Calculated properties

SevenNet-l3i5 (machine-learned potential) gives NaSr2Ca2B3N6 (Fmmm) a bulk modulus of 73 GPa.
r²SCAN+D3(BJ) gives As2SO2 (C2) (+1.5% equibiaxial strain in (001)) a volume of 20 Å³/atom.
DFT-r2SCAN predicts that Sr6IrO (P-31m) has a volume of 40 Å³/atom.
DFT-r2SCAN predicts that Zn2SbFe3O8 (R-3m) has a formation energy of -1.6 eV/atom.
DFT (LDA) predicts that ScSeS (P-1) has a volume of 20 Å³/atom.
DFT-PBEsol predicts that ordered Bi2Se0.5Te2.5 (Imm2) has a density of states within about 0.2 eV of the Fermi level of 0.635 states/eV per atom.
DFT-r2SCAN predicts that Rb2GeBr2I2 (I4/mmm) (+1% biaxial strain in the (001) plane) has a hole mass (harmonic mean over directions) of 0.203 m_e, an energy relative to the unstrained cell of 0.977 meV/atom and a mean in-plane stress, positive in tension of 0.420 GPa.
SCAN+rVV10 gives L12 Fe3Ge (-1% strain applied along the [001] axis) a magnetic moment of 1.9 μB/atom. Measurements on unstrained Fe3Ge (cubic, Pm-3m) find a saturation moment per atom of 1.65 μB.
DFT-HSE06 gives Ti2Fe2RhPdAl2 (P-4m2) a largest spin moment on one atom of 1.557 μB.
MACE-MPA-0 (machine-learned potential) gives Ru3Ag2Co2 (C2/m) a bulk modulus of 160 GPa.
rVV10 predicts that C8O4Te2 (Pnnm) has a bulk modulus of 15 GPa.
PET-OMat-S (machine-learned potential) gives SrMg2Ag4 (I4/mmm) a volume of 22 Å³/atom.